Calculated properties

According to r2SCAN+rVV10, bis(cyclopentadienyl)cobalt adsorbed on a full inhibitor layer of acetic acid (bound by AcOH → C2H3O2* + ½ H2; 6.8 per nm²), less one molecule per cell, on bare cobalt(0001) (1.47 nm² surface unit cell) (remark: its electronic state is in doubt; the inhibitors move aside, over an unknown barrier) has a d_min(C_molecule–Co_surface) of 2.43 Å, a z-position of the precursor Co relative to the top heavy atom of the undisturbed layer of 0.3 Å and a net QTAIM (Bader) charge of the adsorbed species of 0.18 e.